First-principles data

crystal  space group  functional  calculated band gap [eV]
CoSn(PO4)2  P21/m  HSE  3.55
BiReO4  Cmcm  HSE  0.00
LaSiAs3  Pna21  HSE  0.35
Li2YPaSe4  P2/m  r²SCAN  0.00